Computed values

At the r2SCAN level, rhombohedral PtCu6(10-10) surface in R-3m shows a surface energy of 1.71 J/m2.
According to r2SCAN, the (112) surface of YMg2Si2 in P4/mmm has a surface energy of 1.06 J/m2.